First-principles data

Q: What does r2SCAN give for Ni4CoAl5 [P4/mmm] (on the lattice of Ni4AgAl5)?
A: The theoretical energy gap is 0.00 eV.

Q: What does HSE06 give for cubic double perovskite strontium aluminum tantalate?
A: The median of the optical transition energies is 11.48 eV.

Task: estimate the HSE06 result for WCdN₂ [P6₃/mmc, no. 194].
Answer: elastic stiffness constant C33 380.6 GPa, elastic stiffness constant C44 49.55 GPa, νH 0.321, vL (polycrystal) 5.600 km/s, transverse wave speed cT in a polycrystalline solid 2.877 km/s and ΘD (elastic) 429.6 K

Q: What does vdW-DF-cx give for InB3N2As2 [Cm] (at 3 GPa)?
A: The DOS within ~0.2 eV of EF is 0.224 states/eV per atom.